First-principles data

With r2SCAN+U, we obtain for Cr$_{2}$Mn$_{6}$Ca$_{7}$SrO$_{23}$ (space group P1) an electron effective mass m* of 1.40 m_e.

Calculations on lanthanum orthotellurate (La$_{2}$TeO$_{6}$) (space group P2$_{1}$2$_{1}$2$_{1}$) with DFT-r2SCAN yield a modulus of hydrostatic compression of 115 GPa.

Calculations on Ga$_{2}$Gd$_{3}$ (space group I4/mcm) with DFT-r2SCAN yield an average Bader volume per Gd atom of 21.5 Å3 and an average Bader volume per Ga atom of 32.5 Å3.

Calculations on K3NpTi2Se6 (space group C2/m) with r2SCAN+rVV10 shifted to the HSE06 gap yield a long-wavelength limit of the optical refractive index n$_{∞}$ of 2.79, an electronic dielectric constant of 7.79, a refractive index at 589 nm of 2.03, an optical birefringence (λ → ∞) of 0.996, a Δn(589 nm) of 0.363 and an optical absorption edge at 1 μm⁻¹ (direct transitions only) of 1.38 eV.